Simulation summary

trigonal Re<sub>3</sub>Si<sub>2</sub>Te<sub>6</sub> (space group P-31c) was studied in hybrid DFT (HSE06), where its calculated band gap equals 0.00 eV.
Sb (space group C2/m) was studied in rVV10, where its shear modulus (Hill average) equals 18.65 GPa and its Young's modulus (Hill average) equals 47.33 GPa. In experiments on Sb (R-3m), the Young's modulus is 77.9 GPa (298 K). In experiments on Sb (trigonal, R-3m), the shear modulus is 20 GPa.